We ran PBE0-D3(BJ) on the gas-phase reaction PH2(OH) → PH2 + OH and found that its length of the P-O bond to the dissociating ligand before dissociation is 1.657 Å, its total Wiberg-Mayer bond index to the leaving ligand is 0.85, its compliance-based force constant of the bond that breaks is 416 N/m, its q_Bader(LG), reactant (LG = leaving group) is -0.75 e and its electronic dissociation energy to frozen fragments is 378 kJ mol⁻¹.